Computed values

| formula | symmetry | system | functional | result |
|---|---|---|---|---|
| Cu2MoB4 | Immm | uniaxial [010] strain of +0.75% | r²SCAN | computed Eg 0.0 eV |
| N | P63/mmc | under 1 GPa | r2SCAN+D3(BJ) | cell volume per atom 17 A^3/atom |
| Nb2Pt | P4/nmm | - | optPBE-vdW | cell volume per atom 18 A^3/atom |
| Ca4Ir2Pt2AlGa | C2 | - | GGA-PBEsol | ρ 8.433 g/cm³; nearest-neighbor distance averaged over all atoms 2.697 Å; cell length a 9.725 Å; lattice parameter b 5.678 Å; lattice parameter c 8.090 Å; angle between the a and c axes of the conventional cell 114.6 deg |
| Sn5GaMg4 | P4/mmm | - | mBEEF | density of states N(E) averaged over approximately EF ± 0.2 eV 0.408 states/eV per atom |
| AgCu3 | Pmmn | - | MS-PBEl | density of states N(E) averaged over approximately EF ± 0.2 eV 0.331 states/eV per atom |
| SnLi2GeS4 | Cm | -1% (100) biaxial strain | r²SCAN | elastic strain energy 1.273 meV atom⁻¹; half-trace of the in-plane stress tensor (compression negative) -0.869 GPa |
| Co4IrTa | F-43m | -1.5% (001) biaxial strain | LDA | computed Eg 0.0 eV |